Relaxed structures from a DFT study of interstitial O near the interface of SiO2 on GaN(1-100)

They can include metastable forms and reference structures, such as a clean host or a free molecule. Learned potentials proposed many of the starting structures, and made any amorphous part.

A periodic cell (Ga160H8N160O141Si70, charge +1, net moment 1 μB), relaxed in HSE06:
539
Lattice="12.7344 10.3688 0 -12.7344 10.3688 0 -0.7418 0.9081 25.2844" pbc="T T T"
N -1.847 4.696 0.425
N -1.844 15.068 0.431
Ga -1.833 2.719 0.59
N 4.573 4.84 0.642
Ga -1.806 7.933 0.647
Ga 1.392 8.043 0.61
N 10.851 9.881 0.644
N -11.273 10.033 0.603
N 1.461 10.033 0.608
Ga -1.831 13.095 0.601
N 4.566 15.198 0.628
Ga 1.389 18.411 0.608
Ga 1.402 2.792 0.686
N -5.031 4.607 0.7
N 1.394 4.745 0.674
Ga -5.008 8.017 0.682
Ga 7.734 8.014 0.708
N -1.886 9.888 0.655
Ga 1.401 13.161 0.69
N -5.024 14.979 0.708
N 1.39 15.113 0.675
Ga -1.805 18.298 0.66
Ga -8.191 8.051 0.791
Ga 4.551 8.06 0.818
N -8.116 10.008 0.823
N 4.619 10.012 0.838
Ga 4.589 13.243 0.805
Ga -8.143 13.25 0.805
N -5.041 9.987 0.902
N 7.694 9.982 0.912
Ga -5.006 13.065 0.943
Ga 7.726 13.061 0.937
Ga -0.217 0.234 1.493
Ga -3.406 5.36 1.538
Ga -0.256 5.421 1.467
Ga -0.217 10.606 1.498
Ga -0.254 15.791 1.476
N -0.226 2.184 1.571
Ga -6.574 5.423 1.646
Ga 2.965 5.48 1.598
N -3.404 7.31 1.608
N -0.188 7.374 1.584
N -0.225 12.555 1.58
Ga -3.4 15.73 1.552
Ga 2.964 15.846 1.593
N -3.395 17.677 1.636
N -0.187 17.743 1.594
Ga 6.169 5.425 1.661
N -6.584 7.367 1.677
N 2.918 7.421 1.679
N 6.156 7.368 1.701
Ga -9.749 10.649 1.687
Ga -3.393 10.581 1.72
Ga 9.346 10.576 1.719
Ga 2.983 10.65 1.695
N -3.334 12.525 1.729
N 9.399 12.519 1.72
N -9.754 12.601 1.683
N 2.978 12.6 1.689
N 2.917 17.788 1.672
Ga -6.592 10.635 1.831
Ga 6.145 10.635 1.841
N -6.624 12.575 1.835
N 6.11 12.572 1.834
N -0.233 4.783 3.347
Ga -0.228 2.819 3.408
N -3.397 4.77 3.41
N 2.97 4.81 3.438
Ga -3.401 7.971 3.439
Ga -0.208 8.006 3.413
N -0.208 9.971 3.378
Ga -0.225 13.193 3.417
N -3.391 15.144 3.428
N -0.232 15.155 3.357
N 2.968 15.179 3.436
Ga -0.206 18.374 3.426
N -0.209 20.338 3.374
Ga -3.369 2.817 3.512
Ga 2.965 2.853 3.499
Ga -9.796 8.024 3.497
Ga -6.587 8 3.51
Ga 2.94 8.026 3.502
Ga 6.154 7.999 3.535
Ga 9.346 7.969 3.471
N -3.388 9.93 3.522
N 9.348 9.926 3.525
N -9.77 9.982 3.496
N 2.964 9.982 3.505
Ga -3.366 13.192 3.522
Ga 2.965 13.223 3.504
N -6.584 15.171 3.504
N 6.144 15.17 3.489
N 6.144 9.948 3.616
N -6.589 9.95 3.606
Ga -6.587 13.221 3.607
Ga 6.145 13.221 3.604
Ga -1.8 5.414 4.326
Ga 1.348 5.427 4.331
Ga -1.791 15.788 4.348
Ga 1.35 15.798 4.34
N -1.778 2.176 4.402
N 1.354 2.205 4.375
Ga -4.975 5.421 4.378
Ga 4.543 5.443 4.403
N -8.199 7.389 4.423
N -4.983 7.367 4.405
N -1.796 7.365 4.35
N 1.353 7.379 4.404
N 4.532 7.389 4.44
N 7.758 7.366 4.433
Ga -11.383 10.617 4.363
Ga -4.968 10.599 4.447
Ga -1.776 10.596 4.371
Ga 1.351 10.62 4.369
Ga 10.96 10.587 4.375
N -1.775 12.552 4.413
N 1.355 12.576 4.385
N 7.771 12.553 4.444
Ga -4.969 15.791 4.398
Ga 4.543 15.812 4.398
N -1.781 17.737 4.393
N 1.354 17.749 4.413
Ga -8.197 10.618 4.451
Ga 4.537 10.617 4.46
Ga 7.768 10.594 4.452
N -8.2 12.574 4.458
N -4.961 12.559 4.452
N 4.535 12.571 4.462
Ga -1.801 2.821 6.222
Ga 1.362 2.832 6.209
N -4.983 4.784 6.221
N -1.813 4.777 6.181
N 1.362 4.791 6.188
N 4.552 4.802 6.247
Ga -4.994 8.014 6.236
Ga -1.818 8.011 6.173
Ga 1.361 8.022 6.229
N -11.364 9.975 6.208
N -1.786 9.966 6.217
N 1.368 9.976 6.216
N 10.948 9.96 6.221
Ga -1.793 13.203 6.235
Ga 1.366 13.21 6.218
N -4.978 15.159 6.244
N -1.798 15.158 6.206
N 1.365 15.164 6.197
N 4.556 15.168 6.241
Ga -1.783 18.375 6.234
Ga 1.37 18.387 6.245
Ga -8.192 8.022 6.26
Ga 4.536 8.02 6.277
Ga 7.751 8.009 6.266
N -8.188 9.973 6.269
N -4.976 9.967 6.273
N 4.543 9.969 6.282
N 7.755 9.96 6.279
Ga -8.183 13.215 6.269
Ga -4.968 13.205 6.272
Ga 4.553 13.214 6.273
Ga 7.763 13.199 6.262
N -0.218 2.186 7.141
Ga -3.389 5.42 7.132
Ga -0.234 5.413 7.11
Ga 2.943 5.434 7.134
N -3.389 7.374 7.125
N -0.24 7.365 7.106
Ga -3.37 10.611 7.149
Ga -0.208 10.618 7.144
N -9.785 12.57 7.145
Ga -0.215 15.798 7.148
Ga 2.951 15.808 7.138
Ga 6.163 15.801 7.145
Ga -0.206 20.967 7.144
N -6.591 7.384 7.165
N 2.928 7.39 7.226
N 6.134 7.383 7.187
Ga -9.786 10.612 7.153
Ga -6.585 10.615 7.152
Ga 2.948 10.614 7.161
Ga 6.151 10.609 7.163
Ga 9.362 10.6 7.152
N -6.574 12.575 7.166
N -3.375 12.567 7.186
N -0.213 12.568 7.159
N 2.952 12.567 7.154
N 6.162 12.566 7.166
N 9.353 12.555 7.174
Ga -6.576 15.801 7.158
Ga -3.378 15.792 7.157
N -3.374 17.743 7.164
N -0.2 17.749 7.202
N 2.951 17.76 7.201
Ga -0.312 8.022 8.9
Ga -0.231 2.811 8.962
N -3.394 4.774 8.974
N -0.242 4.771 8.961
N 2.95 4.805 8.977
Ga -6.593 8.028 9.001
Ga -3.405 8.018 8.951
Ga 6.138 8.024 9.022
N -9.768 9.982 8.985
N -6.583 9.979 8.974
N -3.367 9.978 8.989
N -0.195 9.963 8.984
N 2.969 9.975 9.002
N 6.15 9.972 8.992
N 9.354 9.97 8.988
Ga -9.767 13.203 8.963
Ga -6.566 13.222 8.99
Ga -3.382 13.208 9.021
Ga -0.213 13.213 8.982
Ga 2.972 13.22 8.968
Ga 6.175 13.218 8.988
Ga 9.34 13.195 9.006
N -6.576 15.178 9.005
N -3.377 15.159 9.005
N -0.215 15.167 8.997
N 2.962 15.175 8.977
N 6.176 15.171 8.99
Ga -3.366 18.385 8.991
N -0.195 20.334 8.982
Ga 2.962 8.043 9.068
Ga -0.175 18.385 9.051
Ga 2.96 18.404 9.052
N -1.802 2.184 9.925
N 1.371 2.186 9.856
Ga -4.96 5.414 9.929
Ga -1.824 5.393 9.918
Ga 1.338 5.371 9.877
Ga 4.549 5.452 9.896
N -1.84 7.345 9.875
N -4.977 7.367 9.861
N 1.229 7.384 9.932
N 7.758 7.367 9.875
Ga -11.346 10.581 9.925
Ga -8.174 10.608 9.899
Ga -4.992 10.638 9.853
Ga -1.772 10.611 9.902
Ga 1.4 10.595 9.932
Ga 4.569 10.613 9.915
Ga 7.747 10.63 9.877
Ga 10.953 10.595 9.896
N -8.164 12.574 9.873
N -4.988 12.593 9.946
N 1.381 12.561 9.864
N 4.576 12.571 9.876
Ga -4.966 15.782 9.935
Ga 1.376 15.832 9.912
Ga 4.569 15.831 9.867
N -8.18 7.409 9.976
N 4.523 7.409 10.031
N -1.787 12.569 9.95
N 7.746 12.587 9.956
Ga -1.798 15.79 9.953
N -1.777 17.74 9.95
N 1.407 17.775 10.077
N 0.69 7.616 11.186
Ga 1.397 2.848 11.64
Ga -4.906 8.05 11.644
N -4.984 9.995 11.647
Ga 1.416 13.26 11.639
N 1.366 4.84 11.716
N 4.55 4.834 11.705
Ga -1.641 7.96 11.688
Ga 7.79 8.042 11.66
N -11.32 9.936 11.748
N -1.708 9.926 11.746
N 10.972 9.947 11.713
N -8.172 9.98 11.716
N 4.587 9.995 11.744
N 7.749 9.986 11.677
Ga -8.167 13.234 11.674
Ga 4.61 13.272 11.661
N 1.38 15.217 11.73
N 4.596 15.216 11.678
Ga -1.79 2.813 11.758
N -4.91 4.805 11.8
N -1.836 4.762 11.772
Ga -8.128 8.047 11.837
N 1.519 10.118 11.796
Ga -5.004 13.216 11.806
Ga -1.771 13.242 11.779
Ga 7.746 13.229 11.813
N -4.944 15.158 11.794
N -1.814 15.18 11.813
Ga -1.754 18.369 11.773
Ga 4.617 8.065 11.894
Ga 1.435 18.386 12.011
Ga -3.379 10.598 12.539
N -9.764 12.603 12.522
N 3.012 12.699 12.543
N -0.149 2.127 12.608
N -6.443 7.368 12.601
Ga -0.139 10.588 12.625
Ga 9.357 10.58 12.585
N -3.369 12.527 12.62
N -0.131 12.535 12.621
N 9.354 12.511 12.64
Ga 3.013 15.82 12.648
Ga 6.185 15.787 12.647
Ga -0.232 5.185 12.749
Ga 2.973 5.436 12.687
N 6.269 7.348 12.651
N -3.327 7.475 12.661
Ga 1.606 8.388 12.681
Ga -9.745 10.615 12.711
Ga -6.57 10.567 12.65
Ga 6.193 10.575 12.684
Ga 3.091 10.772 12.735
N -6.621 12.531 12.724
N 6.127 12.541 12.732
Ga -6.575 15.76 12.662
N -3.393 17.803 12.651
Ga -0.178 20.894 12.675
Ga -3.355 5.483 12.825
Ga -0.197 15.736 12.769
Ga -3.391 15.825 12.808
N -0.215 17.688 12.909
N 3.133 17.769 13.099
O -0.645 6.932 13.257
N 3.18 7.396 13.28
H -3.357 12.766 13.612
H 9.393 12.776 13.624
O 0.233 9.105 13.957
O 2.838 4.444 14.166
Si -6.337 8.003 14.244
O -6.628 9.569 14.174
O 6.123 9.554 14.2
O 9.215 9.786 14.186
O -3.605 9.865 14.152
H -9.812 10.277 14.191
H 2.967 10.273 14.182
Si -9.829 13.226 14.168
Si 2.947 13.323 14.186
O -6.754 14.797 14.186
O 6.036 14.82 14.175
O 2.904 14.9 14.176
Si 0.062 2.675 14.262
O -0.177 4.25 14.288
Si 6.428 7.991 14.296
Si -3.501 8.277 14.251
Si 0.087 13.12 14.26
Si -6.956 13.224 14.334
Si 5.805 13.255 14.335
O -0.222 14.683 14.269
Si -3.47 18.563 14.258
O -0.179 19.975 14.254
Si -0.544 18.444 14.516
O -3.227 5.128 14.617
Si -0.627 7.84 14.628
O -3.384 15.474 14.591
O 1.542 2.239 14.781
O -8.441 12.742 14.817
O 1.574 12.72 14.793
O 4.317 12.795 14.836
O -7.491 7.105 14.928
O 7.885 7.642 14.916
O -4.874 7.661 14.874
Si 3.667 17.882 14.888
O -2.088 18.125 14.935
Si 3.748 7.456 15.019
O -1.049 1.839 15.072
O 5.322 7.088 15.051
O -2.144 8.044 15.092
O -0.921 12.138 15.061
O -6.032 12.564 15.446
O 6.715 12.572 15.44
O -9.002 8.94 15.692
O 3.742 8.911 15.754
O 2.883 16.854 15.846
O 0.196 17.759 15.765
O 0.09 7.175 15.877
O 2.943 6.42 15.95
Si -3.417 15.045 16.136
Si -3.331 4.732 16.175
O -2.498 13.728 16.294
O -2.338 3.513 16.533
O -4.794 4.173 16.544
Si -1.429 12.584 16.534
Si -1.353 2.269 16.598
O -4.877 14.552 16.603
Si 7.313 13.099 16.841
Si -5.511 13.107 16.875
O 8.286 11.866 17.127
O 0.035 2.723 17.27
O -3.017 5.871 17.278
Si -8.809 9.18 17.301
O -2.037 11.305 17.292
O -4.576 11.874 17.265
O -0.171 13.183 17.331
O -2.975 16.097 17.276
Si 3.936 9.172 17.356
O 10.796 11.393 17.432
Si 0.127 17.958 17.386
Si 0.137 7.511 17.48
O 0.497 9.086 17.519
Si 2.821 16.802 17.476
Si 2.852 6.399 17.583
O 0.426 19.533 17.593
O -9.92 10.303 17.658
O 2.834 10.31 17.689
O 1.28 16.96 17.934
O 1.304 6.541 18.028
O -9.074 7.723 17.971
O 3.656 7.726 18.046
O -7.427 9.645 18.024
O 5.33 9.63 18.043
O 6.344 13.312 18.096
O -6.546 13.35 18.072
O 3.459 15.477 18.138
Si 9.372 11.436 18.199
Si -3.372 11.451 18.202
O -1.222 17.652 18.195
O 3.491 5.09 18.262
O -1.199 7.295 18.326
Si -11.271 9.995 18.495
Si 1.453 9.98 18.463
Si -2.57 16.875 18.627
Si -2.589 6.543 18.678
Si 0.436 2.509 18.818
O 9.018 10.011 18.779
Si 0.417 12.884 18.804
O -3.695 10.066 18.883
O 0.732 11.314 18.938
O 1.718 13.759 18.965
O 1.637 3.489 19.12
O -3.773 7.533 19.139
O -11.897 11.345 19.07
O -3.774 17.858 19.073
O -3.141 12.663 19.247
O 9.416 12.589 19.333
Si 3.123 14.399 19.309
Si 3.1 4.003 19.413
O 4.205 13.221 19.421
Si -7.022 12.929 19.549
Si 5.779 12.922 19.549
O -8.617 13.133 19.479
Si 5.661 9.833 19.644
Si -7.086 9.859 19.622
O 1.831 9.05 19.701
O 1.866 19.384 19.688
O -0.786 2.93 19.764
Si 8.58 8.868 19.813
Si -4.17 8.905 19.875
O -6.661 11.398 19.857
O 6.052 11.376 19.879
O -0.646 13.303 19.928
O -2.307 5.595 19.975
O -2.278 15.983 19.968
O -5.785 8.981 20.068
O 6.971 8.958 20.063
Si -2.137 2.379 20.432
O 4.332 9.528 20.542
O -8.405 9.581 20.54
Si -2.068 12.772 20.457
O -6.346 13.806 20.738
Si 2.918 8.77 20.847
O 6.448 13.751 20.77
O 3.043 15.077 20.766
O 3.106 4.654 20.878
O 3.276 7.215 20.905
Si -9.796 8.788 20.852
O 3.349 17.619 20.934
O -1.865 11.272 20.98
O 10.901 11.264 20.952
O -4.575 5.33 21.18
O 5.46 5.826 21.238
O -3.303 9.074 21.248
O 9.463 9.058 21.173
O -4.57 15.705 21.16
O 5.447 16.116 21.212
Si -2.971 15.447 21.339
Si -2.98 5.059 21.353
O -2.653 3.477 21.491
O -2.653 13.863 21.485
Si -6.048 15.171 21.546
Si 3.853 16.235 21.518
Si 3.863 5.887 21.55
Si 6.692 15.135 21.558
O -0.669 8.987 21.788
Si -2.019 9.902 21.816
O -0.66 19.348 21.78
Si -2.009 20.261 21.783
O 2.071 9.145 22.158
O -10.662 9.159 22.154
O -2.396 5.732 22.737
O -2.395 16.117 22.73
Si 0.59 9.288 22.8
Si 0.592 19.657 22.797
O 3.473 5.815 23.128
O -12.424 10.87 23.125
O 0.32 10.873 23.121
O 3.471 16.139 23.101
O 6.701 15.044 23.18
O -6.03 15.058 23.169
O -2.203 10.415 23.331
O 10.509 10.407 23.294
O -4.521 11.046 23.832
O 8.206 11.03 23.836
O -10.108 11.269 23.849
O -7.307 11.081 23.889
O 5.423 11.063 23.9
O 2.628 11.257 23.859
O -4.469 6.608 23.962
O -4.464 16.978 23.966
Si -2.864 6.455 24.117
O -7.116 6.808 24.125
O 5.63 6.82 24.145
Si -2.86 16.827 24.119
O 0.557 8.43 24.161
O 0.557 18.798 24.158
Si -5.841 5.855 24.257
Si -2.989 11.402 24.296
Si 9.742 11.389 24.282
Si -11.641 11.658 24.265
Si 1.096 11.656 24.269
Si -5.835 16.226 24.261
O -2.646 2.581 24.367
O 0.782 2.849 24.37
Si 4.041 6.631 24.385
O -2.291 7.909 24.377
O -2.641 12.963 24.377
O 0.786 13.217 24.375
Si 4.028 16.974 24.358
O -2.289 18.281 24.386
O -9.268 8.082 24.518
O 3.485 8.109 24.537
H -5.722 8.738 24.451
H 7.032 8.726 24.479
Si -5.874 11.542 24.545
Si -8.705 11.675 24.501
Si 4.03 11.666 24.511
Si 6.857 11.529 24.552
O -8.658 13.267 24.551
O 4.075 13.258 24.551
O -5.78 13.113 24.664
O 6.948 13.1 24.663
H 0.686 5.99 24.993
H 0.678 16.358 24.995
